Calculated properties

NbMnB2 [Amm2] / PET-OMat-S (machine-learned potential) / atomic volume: 10.1 Å³ per atom